DFT results

1. LiBa3Zr5Ta3O21 (Cmc21): DFT (r2SCAN) E_f -3.42 eV per atom
2. RaSnO3 (No. 166): DFT (r2SCAN) E_f -2.31 eV per atom
3. Zn2Sn2Sb3P (C2): r2SCAN+rVV10 E_f -0.11 eV per atom
4. SbSiTe3 (No. 148): HSE06+D3 E_f -0.12 eV per atom
5. InAl(BO3)2 (No. 148): DFT (r2SCAN) E_f -2.63 eV per atom
6. Sr2Sb2O7 (No. 74): DFT (r2SCAN) E_f -2.33 eV per atom
7. SrIr2Si2 (No. 139): revTPSS E_f -0.86 eV per atom
8. TiGeO3 (No. 148): DFT (r2SCAN) E_f -2.45 eV per atom
9. ordered Ga0.2Al0.8Sb (No. 44): DFT (r2SCAN) E_f -0.26 eV per atom
10. TbPt2Sn (No. 194): DFT (r2SCAN) E_f -1.09 eV per atom
11. Cu2NiTeO6 (No. 24): r2SCAN+U E_f -1.05 eV per atom
12. AgZnGaTe3 (Cm): HSE06+D3 E_f -0.36 eV per atom